DFT results

formula	space group	method	remark	near-Fermi-level density of states (DOS, window half-width ≈ 0.2 eV) [states/eV per atom]
hexagonal La$_2$MgN	P6$_3$/mmc	r²SCAN	doubtful	0.859